First-principles data

When SrIn<sub>3</sub>Ga (space group #107) is calculated with r2SCAN meta-GGA, the field gradient Vzz (Sr) is 1.47 ×10²¹ V/m², the field gradient's asymmetry (Sr) is 0.00, the quadrupole coupling size (Sr) is 10.8 MHz, the highest NQR line (Sr) is 1.81 MHz, the field gradient Vzz (Ga) is -2.04 ×10²¹ V/m² and the field gradient's asymmetry (Ga) is 0.00.

When Sr<sub>6</sub>Ca<sub>2</sub>Mn<sub>5</sub>Fe<sub>3</sub>O<sub>24</sub> (space group #3) is calculated with r2SCAN+U, the electrons per atom (filled shells, Mn 3d) is 4.8, the band centre from the Fermi level (filled shells, Mn 3d) is -4.25 eV, the electrons per atom (filled shells, Fe 3d) is 5.6, the band centre from the Fermi level (filled shells, Fe 3d) is -5.89 eV, the electrons per atom (filled shells, O 2p) is 5.1 and the band centre from the Fermi level (filled shells, O 2p) is -2.54 eV.

When KCu2MnCl8 (space group P-1) is calculated with r2SCAN+U+rVV10, the formation energy is -1.13 eV/atom.

When CsAgNpS3 (space group Cmcm) is calculated with r2SCAN+rVV10 shifted to the HSE06 gap, the calculated onset above band gap is 0.06 eV, the onset of direct absorption at 10 per μm is 2.41 eV, the direct absorption at 589 nm is 1.8 per μm and the efficiency of an ideal solar cell 0.5 μm thick by direct absorption is 20.4 %.

We ran r2SCAN meta-GGA on Hf<sub>2</sub>MoB<sub>6</sub> (space group #191) and found that its shear modulus is 216 GPa, its Young's modulus is 512 GPa, its Poisson ratio is 0.18, its density is 10.1 g/cm³, its hydrostatic bulk modulus is 268 GPa and its universal anisotropy index is 0.18.

We ran r2SCAN meta-GGA on Y<sub>4</sub>CTe<sub>2</sub>Se (space group #10) and found that its electrons per atom (filled shells, Y 4d) is 2.0, its electrons per atom (filled shells, C 2p) is 3.4, its band centre from the Fermi level (filled shells, C 2p) is -2.29 eV, its electrons per atom (filled shells, Te 5s) is 1.6, its band centre from the Fermi level (filled shells, Te 5s) is -12.07 eV and its electrons per atom (filled shells, Te 5p) is 4.6.

We ran r2SCAN meta-GGA on Sc4WRu5 (space group P4/mmm) and found that its absorption of a small sphere in water (400 to 700 nm) is 12 μm²/μm³ and its absorption of a small sphere in water (700 to 1350 nm) is 5.6 μm²/μm³.

When BiNi<sub>2</sub>Te<sub>3</sub> (space group #164) is calculated with r2SCAN+rVV10, the states at Fermi level with spin-orbit coupling is 0.52 per eV per atom.

When AlBi₂Sc₆ (space group P6̄2m) is calculated with r2SCAN meta-GGA, the resistivity times mean free path along worst axis is 49.4 ×10⁻¹⁶ Ω m² and the spin polarisation of current is -24 %.

When RbKMnCl<sub>6</sub> (space group #149) is calculated with r2SCAN+U+rVV10, the field gradient Vzz (Cl) is 21.0 ×10²¹ V/m², the field gradient's asymmetry (Cl) is 0.10, the quadrupole coupling size (Cl) is 41.6 MHz and the highest NQR line (Cl) is 20.8 MHz.

We ran r2SCAN+U on In<sub>3</sub>MoO<sub>7</sub> (space group #4) and found that its electron effective mass is 0.33 m_e.

We ran r2SCAN meta-GGA on CaZr<sub>4</sub>(PO<sub>4</sub>)<sub>6</sub> (calcium zirconium phosphate) (space group #148) and found that its distance to the next valence band is 0.00 eV.